Relaxed structures from a DFT study of CH3N(CH3)CHC(CH3)O adsorbed on Al/Cu-terminated η2-CuAl(001) (axes b < c < a)

They can include metastable forms and reference structures, such as a clean host or a free molecule. Learned potentials proposed many of the starting structures, and made any amorphous part.

A slab (Al60C5Cu55H10NO), relaxed in rev-vdW-DF2 with the first 80 atoms held:
132
Lattice="11.861 0 0 -5.7262 10.3872 0 0 0 27.5" pbc="T T F"
Al 3.222 1.439 6
Cu 5.719 1.651 6.026
Al -0.295 3.516 6
Cu 2.202 3.728 6.026
Al 8.048 5.594 6
Cu -1.315 5.806 6.026
Al 4.531 7.671 6
Cu 7.028 7.883 6.026
Al 1.013 9.749 6
Cu 3.511 9.961 6.026
Al 8.217 1.863 6.053
Al 4.699 3.94 6.053
Al 1.182 6.018 6.053
Al -2.335 8.095 6.053
Al 6.008 10.173 6.053
Cu 1.074 1.818 7.314
Cu 9.417 3.895 7.314
Cu 5.9 5.973 7.314
Cu 2.382 8.05 7.314
Cu -1.135 10.128 7.314
Cu 10.333 1.429 7.399
Cu 6.815 3.507 7.399
Cu 3.298 5.584 7.399
Cu -0.219 7.662 7.399
Cu -3.737 9.739 7.399
Al 5.745 1.694 8.638
Al 2.228 3.772 8.638
Al -1.29 5.849 8.638
Al 7.054 7.926 8.638
Al 3.536 10.004 8.638
Al 2.954 0.985 8.86
Al -0.563 3.063 8.86
Al 7.78 5.14 8.86
Al 4.263 7.217 8.86
Al 0.745 9.295 8.86
Al 0.163 0.276 9.083
Al 8.507 2.353 9.083
Al 4.989 4.431 9.083
Al 1.472 6.508 9.083
Al -2.046 8.586 9.083
Cu 7.436 0.541 10.321
Cu 3.919 2.618 10.321
Cu 0.401 4.696 10.321
Cu -3.116 6.773 10.321
Cu 5.227 8.851 10.321
Cu 4.834 0.152 10.406
Cu 1.317 2.229 10.406
Cu -2.201 4.307 10.406
Cu 6.143 6.384 10.406
Cu 2.625 8.462 10.406
Al 9.552 0.107 11.668
Cu 0.189 0.319 11.694
Al 2.686 0.531 11.72
Al 6.035 2.185 11.668
Cu 8.532 2.397 11.694
Al -0.832 2.608 11.72
Al 2.517 4.262 11.668
Cu 5.015 4.474 11.694
Al 7.512 4.686 11.72
Al -1 6.34 11.668
Cu 1.497 6.551 11.694
Al 3.995 6.763 11.72
Al -4.518 8.417 11.668
Cu -2.02 8.629 11.694
Al 0.477 8.841 11.72
Cu 7.404 0.486 12.982
Cu 3.886 2.564 12.982
Cu 0.369 4.641 12.982
Cu -3.148 6.718 12.982
Cu 5.195 8.796 12.982
Cu 4.802 0.097 13.067
Cu 1.284 2.175 13.067
Cu -2.233 4.252 13.067
Cu 6.111 6.33 13.067
Cu 2.593 8.407 13.067
Al 0.214 0.362 14.305
Al 8.557 2.44 14.305
Al 5.04 4.517 14.305
Al 1.523 6.595 14.305
Al -1.995 8.672 14.305
Al 5.781 1.758 14.535
Al 2.265 3.844 14.536
Al 3.585 10.07 14.54
Al -1.251 5.891 14.557
Al 7.062 7.981 14.574
Al 2.983 1.031 14.743
Al 7.789 5.156 14.678
Al 0.774 9.351 14.749
Al -0.508 3.109 14.77
Al 4.269 7.281 14.754
Cu 10.249 1.312 16.075
Cu 6.733 3.362 16.059
Cu 3.235 5.442 16.074
Cu -2.887 7.201 16.076
Cu -0.31 7.543 16.052
Cu -3.788 9.593 16.075
Cu 7.7 0.985 16.182
Cu 4.186 3.057 16.192
Cu 0.643 5.179 16.228
Cu 5.533 9.293 16.228
Al 1.941 7.269 17.035
Al 0.595 1.037 17.07
Al 8.956 3.135 17.102
Al 5.453 5.189 17.115
Cu 7.877 5.303 17.129
Cu 3.053 1.117 17.243
Al 5.489 1.243 17.282
Cu -0.485 3.294 17.29
Al 2.001 3.396 17.308
Cu 4.409 7.387 17.259
Cu 0.843 9.444 17.256
Al 3.334 9.633 17.321
Al -1.671 9.156 17.352
Al -1.528 5.664 17.477
Al 6.931 7.599 17.549
O -4.306 7.956 19.239
N -1.551 6.573 19.433
H 0.509 7.081 19.451
C -1.911 8.009 19.504
C -3.201 8.532 19.632
H 1.697 0.125 19.702
H 0.144 5.384 19.891
H 8.37 5.794 19.854
C -0.181 6.427 20.003
H -1.132 8.594 20
H -2.126 4.711 20.253
C -2.478 5.752 20.269
C -3.37 9.867 20.303
H -2.419 10.386 20.479
H -0.183 6.713 21.069
H -2.479 6.136 21.303
H -3.869 9.693 21.272

A slab (Al60C5Cu55H10NO), relaxed in rev-vdW-DF2 with the first 80 atoms held:
132
Lattice="11.861 0 0 -5.7262 10.3872 0 0 0 27.5" pbc="T T F"
Al 3.222 1.439 6
Cu 5.719 1.651 6.026
Al -0.295 3.516 6
Cu 2.202 3.728 6.026
Al 8.048 5.594 6
Cu -1.315 5.806 6.026
Al 4.531 7.671 6
Cu 7.028 7.883 6.026
Al 1.013 9.749 6
Cu 3.511 9.961 6.026
Al 8.217 1.863 6.053
Al 4.699 3.94 6.053
Al 1.182 6.018 6.053
Al -2.335 8.095 6.053
Al 6.008 10.173 6.053
Cu 1.074 1.818 7.314
Cu 9.417 3.895 7.314
Cu 5.9 5.973 7.314
Cu 2.382 8.05 7.314
Cu -1.135 10.128 7.314
Cu 10.333 1.429 7.399
Cu 6.815 3.507 7.399
Cu 3.298 5.584 7.399
Cu -0.219 7.662 7.399
Cu -3.737 9.739 7.399
Al 5.745 1.694 8.638
Al 2.228 3.772 8.638
Al -1.29 5.849 8.638
Al 7.054 7.926 8.638
Al 3.536 10.004 8.638
Al 2.954 0.985 8.86
Al -0.563 3.063 8.86
Al 7.78 5.14 8.86
Al 4.263 7.217 8.86
Al 0.745 9.295 8.86
Al 0.163 0.276 9.083
Al 8.507 2.353 9.083
Al 4.989 4.431 9.083
Al 1.472 6.508 9.083
Al -2.046 8.586 9.083
Cu 7.436 0.541 10.321
Cu 3.919 2.618 10.321
Cu 0.401 4.696 10.321
Cu -3.116 6.773 10.321
Cu 5.227 8.851 10.321
Cu 4.834 0.152 10.406
Cu 1.317 2.229 10.406
Cu -2.201 4.307 10.406
Cu 6.143 6.384 10.406
Cu 2.625 8.462 10.406
Al 9.552 0.107 11.668
Cu 0.189 0.319 11.694
Al 2.686 0.531 11.72
Al 6.035 2.185 11.668
Cu 8.532 2.397 11.694
Al -0.832 2.608 11.72
Al 2.517 4.262 11.668
Cu 5.015 4.474 11.694
Al 7.512 4.686 11.72
Al -1 6.34 11.668
Cu 1.497 6.551 11.694
Al 3.995 6.763 11.72
Al -4.518 8.417 11.668
Cu -2.02 8.629 11.694
Al 0.477 8.841 11.72
Cu 7.404 0.486 12.982
Cu 3.886 2.564 12.982
Cu 0.369 4.641 12.982
Cu -3.148 6.718 12.982
Cu 5.195 8.796 12.982
Cu 4.802 0.097 13.067
Cu 1.284 2.175 13.067
Cu -2.233 4.252 13.067
Cu 6.111 6.33 13.067
Cu 2.593 8.407 13.067
Al 0.214 0.362 14.305
Al 8.557 2.44 14.305
Al 5.04 4.517 14.305
Al 1.523 6.595 14.305
Al -1.995 8.672 14.305
Al 5.79 1.756 14.533
Al 2.267 3.839 14.527
Al -1.249 5.907 14.537
Al 7.104 8.017 14.513
Al 3.559 10.059 14.57
Al 2.976 1.029 14.745
Al -0.537 3.099 14.738
Al 4.317 7.251 14.745
Al 0.753 9.351 14.733
Al 7.807 5.198 14.758
Cu 10.29 1.272 16.091
Cu 6.737 3.372 16.063
Cu 3.218 5.445 16.067
Cu -0.298 7.528 16.065
Cu -3.856 9.628 16.091
Cu 7.734 0.977 16.213
Cu 4.176 3.056 16.17
Cu 0.676 5.149 16.182
Cu -2.858 7.215 16.165
Cu 5.457 9.293 16.155
Al 8.957 3.092 17.055
Al 5.41 5.147 17.122
Al 1.935 7.288 17.076
Al -1.63 9.31 17.096
Cu 3.042 1.133 17.235
Cu -0.463 3.223 17.217
Cu 4.358 7.382 17.244
Cu 0.844 9.47 17.218
Al 5.523 1.313 17.299
Al 1.964 3.317 17.257
Cu 7.876 5.302 17.266
Al -1.506 5.476 17.312
Al 6.812 7.543 17.254
Al 0.509 0.869 17.5
Al 3.377 9.695 17.552
O 0.151 0.5 19.208
H 8.26 1.474 19.637
H 10.058 1.59 19.611
N 3.542 10.001 19.658
H -3.958 8.807 19.756
H 1.447 9.765 19.903
C 6.016 9.811 19.941
C 9.199 1.058 20.033
H 2.393 8.255 20.04
C 4.758 9.364 20.164
C 2.376 9.324 20.29
C -4.658 9.121 20.55
H 4.592 8.471 20.762
H 9.213 1.148 21.131
H 6.917 8.242 21.142
H -4.109 9.83 21.191
H 2.431 9.452 21.384

A slab (Al60C5Cu55H10NO), relaxed in rev-vdW-DF2 with the first 80 atoms held:
132
Lattice="11.861 0 0 -5.7262 10.3872 0 0 0 27.5" pbc="T T F"
Al 3.222 1.439 6
Cu 5.719 1.651 6.026
Al -0.295 3.516 6
Cu 2.202 3.728 6.026
Al 8.048 5.594 6
Cu -1.315 5.806 6.026
Al 4.531 7.671 6
Cu 7.028 7.883 6.026
Al 1.013 9.749 6
Cu 3.511 9.961 6.026
Al 8.217 1.863 6.053
Al 4.699 3.94 6.053
Al 1.182 6.018 6.053
Al -2.335 8.095 6.053
Al 6.008 10.173 6.053
Cu 1.074 1.818 7.314
Cu 9.417 3.895 7.314
Cu 5.9 5.973 7.314
Cu 2.382 8.05 7.314
Cu -1.135 10.128 7.314
Cu 10.333 1.429 7.399
Cu 6.815 3.507 7.399
Cu 3.298 5.584 7.399
Cu -0.219 7.662 7.399
Cu -3.737 9.739 7.399
Al 5.745 1.694 8.638
Al 2.228 3.772 8.638
Al -1.29 5.849 8.638
Al 7.054 7.926 8.638
Al 3.536 10.004 8.638
Al 2.954 0.985 8.86
Al -0.563 3.063 8.86
Al 7.78 5.14 8.86
Al 4.263 7.217 8.86
Al 0.745 9.295 8.86
Al 0.163 0.276 9.083
Al 8.507 2.353 9.083
Al 4.989 4.431 9.083
Al 1.472 6.508 9.083
Al -2.046 8.586 9.083
Cu 7.436 0.541 10.321
Cu 3.919 2.618 10.321
Cu 0.401 4.696 10.321
Cu -3.116 6.773 10.321
Cu 5.227 8.851 10.321
Cu 4.834 0.152 10.406
Cu 1.317 2.229 10.406
Cu -2.201 4.307 10.406
Cu 6.143 6.384 10.406
Cu 2.625 8.462 10.406
Al 9.552 0.107 11.668
Cu 0.189 0.319 11.694
Al 2.686 0.531 11.72
Al 6.035 2.185 11.668
Cu 8.532 2.397 11.694
Al -0.832 2.608 11.72
Al 2.517 4.262 11.668
Cu 5.015 4.474 11.694
Al 7.512 4.686 11.72
Al -1 6.34 11.668
Cu 1.497 6.551 11.694
Al 3.995 6.763 11.72
Al -4.518 8.417 11.668
Cu -2.02 8.629 11.694
Al 0.477 8.841 11.72
Cu 7.404 0.486 12.982
Cu 3.886 2.564 12.982
Cu 0.369 4.641 12.982
Cu -3.148 6.718 12.982
Cu 5.195 8.796 12.982
Cu 4.802 0.097 13.067
Cu 1.284 2.175 13.067
Cu -2.233 4.252 13.067
Cu 6.111 6.33 13.067
Cu 2.593 8.407 13.067
Al 0.214 0.362 14.305
Al 8.557 2.44 14.305
Al 5.04 4.517 14.305
Al 1.523 6.595 14.305
Al -1.995 8.672 14.305
Al 2.269 3.835 14.525
Al -1.246 5.926 14.511
Al 7.092 7.988 14.533
Al 3.584 10.099 14.513
Al 5.775 1.738 14.583
Al 2.959 1.039 14.735
Al -0.546 3.101 14.738
Al 0.798 9.323 14.736
Al 7.812 5.187 14.754
Al 4.29 7.273 14.757
Cu 10.211 1.313 16.109
Cu 6.781 3.354 16.082
Cu 3.217 5.444 16.057
Cu -0.31 7.522 16.065
Cu -3.815 9.599 16.064
Cu 7.674 0.995 16.185
Cu 4.206 3.04 16.177
Cu 0.659 5.126 16.164
Cu -2.856 7.221 16.18
Cu 5.482 9.287 16.166
Al 0.582 0.99 17.098
Al 5.427 5.149 17.068
Al 1.882 7.21 17.123
Al -1.597 9.349 17.118
Cu 3.05 1.148 17.223
Cu -0.471 3.2 17.224
Al -1.566 5.383 17.207
Cu 0.83 9.45 17.219
Al 3.282 9.597 17.237
Al 2.012 3.382 17.293
Cu 7.868 5.285 17.259
Cu 4.352 7.366 17.264
Al 6.826 7.54 17.309
Al 8.855 2.953 17.507
Al 5.566 1.388 17.563
O 5.934 1.847 19.243
N 8.7 2.707 19.631
H 4.365 4.002 19.617
H 7.862 0.748 19.651
H 9.658 0.825 19.736
H -1.063 2.892 19.905
C 6.228 2.973 19.89
H -1.967 4.429 19.992
C 8.717 1.282 20.076
C 7.497 3.408 20.078
C 9.874 3.367 20.266
C 5.061 3.742 20.435
H 7.682 4.341 20.605
H 5.37 4.663 20.947
H 4.495 3.108 21.136
H 8.664 1.246 21.177
H 9.798 3.267 21.362

A slab (Al60C5Cu55H10NO), relaxed in rev-vdW-DF2 with the first 80 atoms held:
132
Lattice="11.861 0 0 -5.7262 10.3872 0 0 0 27.5" pbc="T T F"
Al 3.222 1.439 6
Cu 5.719 1.651 6.026
Al -0.295 3.516 6
Cu 2.202 3.728 6.026
Al 8.048 5.594 6
Cu -1.315 5.806 6.026
Al 4.531 7.671 6
Cu 7.028 7.883 6.026
Al 1.013 9.749 6
Cu 3.511 9.961 6.026
Al 8.217 1.863 6.053
Al 4.699 3.94 6.053
Al 1.182 6.018 6.053
Al -2.335 8.095 6.053
Al 6.008 10.173 6.053
Cu 1.074 1.818 7.314
Cu 9.417 3.895 7.314
Cu 5.9 5.973 7.314
Cu 2.382 8.05 7.314
Cu -1.135 10.128 7.314
Cu 10.333 1.429 7.399
Cu 6.815 3.507 7.399
Cu 3.298 5.584 7.399
Cu -0.219 7.662 7.399
Cu -3.737 9.739 7.399
Al 5.745 1.694 8.638
Al 2.228 3.772 8.638
Al -1.29 5.849 8.638
Al 7.054 7.926 8.638
Al 3.536 10.004 8.638
Al 2.954 0.985 8.86
Al -0.563 3.063 8.86
Al 7.78 5.14 8.86
Al 4.263 7.217 8.86
Al 0.745 9.295 8.86
Al 0.163 0.276 9.083
Al 8.507 2.353 9.083
Al 4.989 4.431 9.083
Al 1.472 6.508 9.083
Al -2.046 8.586 9.083
Cu 7.436 0.541 10.321
Cu 3.919 2.618 10.321
Cu 0.401 4.696 10.321
Cu -3.116 6.773 10.321
Cu 5.227 8.851 10.321
Cu 4.834 0.152 10.406
Cu 1.317 2.229 10.406
Cu -2.201 4.307 10.406
Cu 6.143 6.384 10.406
Cu 2.625 8.462 10.406
Al 9.552 0.107 11.668
Cu 0.189 0.319 11.694
Al 2.686 0.531 11.72
Al 6.035 2.185 11.668
Cu 8.532 2.397 11.694
Al -0.832 2.608 11.72
Al 2.517 4.262 11.668
Cu 5.015 4.474 11.694
Al 7.512 4.686 11.72
Al -1 6.34 11.668
Cu 1.497 6.551 11.694
Al 3.995 6.763 11.72
Al -4.518 8.417 11.668
Cu -2.02 8.629 11.694
Al 0.477 8.841 11.72
Cu 7.404 0.486 12.982
Cu 3.886 2.564 12.982
Cu 0.369 4.641 12.982
Cu -3.148 6.718 12.982
Cu 5.195 8.796 12.982
Cu 4.802 0.097 13.067
Cu 1.284 2.175 13.067
Cu -2.233 4.252 13.067
Cu 6.111 6.33 13.067
Cu 2.593 8.407 13.067
Al 0.214 0.362 14.305
Al 8.557 2.44 14.305
Al 5.04 4.517 14.305
Al 1.523 6.595 14.305
Al -1.995 8.672 14.305
Al 5.786 1.766 14.513
Al 2.261 3.841 14.532
Al 7.101 7.997 14.546
Al 3.576 10.068 14.528
Al -1.26 5.899 14.582
Al 2.979 1.016 14.732
Al -0.515 3.096 14.741
Al 7.781 5.184 14.709
Al 0.769 9.337 14.739
Al 4.293 7.274 14.762
Cu 10.252 1.29 16.059
Cu 6.73 3.358 16.06
Cu 3.215 5.454 16.061
Cu -0.336 7.558 16.093
Cu -3.773 9.579 16.116
Cu 7.701 0.984 16.17
Cu 4.171 3.062 16.164
Cu 0.634 5.161 16.201
Cu -2.838 7.198 16.165
Cu 5.502 9.283 16.182
Al 0.592 1.002 17.082
Al 8.961 3.116 17.087
Al 5.417 5.156 17.103
Al 1.889 7.231 17.101
Cu 3.042 1.14 17.21
Al 5.474 1.238 17.218
Cu -0.468 3.232 17.234
Cu 7.866 5.29 17.165
Cu 0.828 9.448 17.229
Al 1.994 3.403 17.304
Cu 4.367 7.377 17.274
Al 6.871 7.55 17.344
Al 3.307 9.619 17.298
Al -1.469 5.544 17.548
Al -1.705 9.165 17.522
O -1.413 6.136 19.244
N -1.895 8.961 19.668
H 8.098 4.865 19.793
H -3.482 10.368 19.787
H 3.88 0.687 19.893
H -0.082 7.876 19.91
H 0.096 9.661 19.929
C -2.461 6.555 19.961
C -2.75 7.867 20.125
C -2.473 10.226 20.196
C -0.526 8.815 20.256
C 8.547 5.494 20.585
H -3.6 8.168 20.735
H 9.172 4.834 21.206
H 7.739 5.917 21.197
H -2.522 10.174 21.298
H -0.608 8.807 21.355

A slab (Al60C5Cu55H10NO), relaxed in rev-vdW-DF2 with the first 80 atoms held:
132
Lattice="11.861 0 0 -5.7262 10.3872 0 0 0 27.5" pbc="T T F"
Al 3.222 1.439 6
Cu 5.719 1.651 6.026
Al -0.295 3.516 6
Cu 2.202 3.728 6.026
Al 8.048 5.594 6
Cu -1.315 5.806 6.026
Al 4.531 7.671 6
Cu 7.028 7.883 6.026
Al 1.013 9.749 6
Cu 3.511 9.961 6.026
Al 8.217 1.863 6.053
Al 4.699 3.94 6.053
Al 1.182 6.018 6.053
Al -2.335 8.095 6.053
Al 6.008 10.173 6.053
Cu 1.074 1.818 7.314
Cu 9.417 3.895 7.314
Cu 5.9 5.973 7.314
Cu 2.382 8.05 7.314
Cu -1.135 10.128 7.314
Cu 10.333 1.429 7.399
Cu 6.815 3.507 7.399
Cu 3.298 5.584 7.399
Cu -0.219 7.662 7.399
Cu -3.737 9.739 7.399
Al 5.745 1.694 8.638
Al 2.228 3.772 8.638
Al -1.29 5.849 8.638
Al 7.054 7.926 8.638
Al 3.536 10.004 8.638
Al 2.954 0.985 8.86
Al -0.563 3.063 8.86
Al 7.78 5.14 8.86
Al 4.263 7.217 8.86
Al 0.745 9.295 8.86
Al 0.163 0.276 9.083
Al 8.507 2.353 9.083
Al 4.989 4.431 9.083
Al 1.472 6.508 9.083
Al -2.046 8.586 9.083
Cu 7.436 0.541 10.321
Cu 3.919 2.618 10.321
Cu 0.401 4.696 10.321
Cu -3.116 6.773 10.321
Cu 5.227 8.851 10.321
Cu 4.834 0.152 10.406
Cu 1.317 2.229 10.406
Cu -2.201 4.307 10.406
Cu 6.143 6.384 10.406
Cu 2.625 8.462 10.406
Al 9.552 0.107 11.668
Cu 0.189 0.319 11.694
Al 2.686 0.531 11.72
Al 6.035 2.185 11.668
Cu 8.532 2.397 11.694
Al -0.832 2.608 11.72
Al 2.517 4.262 11.668
Cu 5.015 4.474 11.694
Al 7.512 4.686 11.72
Al -1 6.34 11.668
Cu 1.497 6.551 11.694
Al 3.995 6.763 11.72
Al -4.518 8.417 11.668
Cu -2.02 8.629 11.694
Al 0.477 8.841 11.72
Cu 7.404 0.486 12.982
Cu 3.886 2.564 12.982
Cu 0.369 4.641 12.982
Cu -3.148 6.718 12.982
Cu 5.195 8.796 12.982
Cu 4.802 0.097 13.067
Cu 1.284 2.175 13.067
Cu -2.233 4.252 13.067
Cu 6.111 6.33 13.067
Cu 2.593 8.407 13.067
Al 0.214 0.362 14.305
Al 8.557 2.44 14.305
Al 5.04 4.517 14.305
Al 1.523 6.595 14.305
Al -1.995 8.672 14.305
Al 2.28 3.842 14.538
Al -1.255 5.909 14.54
Al 7.087 8.008 14.535
Al 5.76 1.738 14.583
Al 3.577 10.048 14.566
Al 0.763 9.316 14.689
Al 2.962 1.057 14.755
Al -0.528 3.112 14.752
Al 7.806 5.2 14.756
Al 4.318 7.265 14.76
Cu 7.692 0.986 16.131
Cu 10.256 1.3 16.079
Cu 6.731 3.385 16.071
Cu 3.228 5.464 16.069
Cu -0.301 7.522 16.054
Cu -3.815 9.618 16.069
Cu 4.227 3.07 16.236
Cu 0.683 5.154 16.183
Cu -2.854 7.241 16.185
Cu 5.463 9.343 16.252
Al 8.96 3.139 17.013
Al 0.623 1.033 17.1
Al 5.418 5.186 17.128
Al 1.925 7.284 17.094
Al -1.573 9.383 17.055
Cu 0.844 9.457 17.142
Cu 3.098 1.169 17.257
Cu -0.443 3.248 17.253
Al 2.035 3.407 17.323
Cu 7.877 5.332 17.264
Al -1.499 5.5 17.324
Cu 4.341 7.431 17.267
Al 6.82 7.575 17.312
Al 3.291 9.772 17.525
Al 5.649 1.429 17.578
O 6.232 1.484 19.299
H 8.429 1.994 19.413
H 10.18 1.586 19.537
N 3.137 10.31 19.583
C 6.37 0.317 19.948
C 9.171 1.346 19.896
H 5.129 9.716 19.988
C 1.784 9.961 20.029
H -1.441 10.183 19.972
H 3.929 8.403 20.091
C 4.114 9.461 20.321
H 1.74 9.014 20.565
C -0.588 10.229 20.67
H 9.103 1.499 20.986
H -0.45 9.246 21.141
H 4.873 0.578 21.445
H 4.016 9.635 21.405
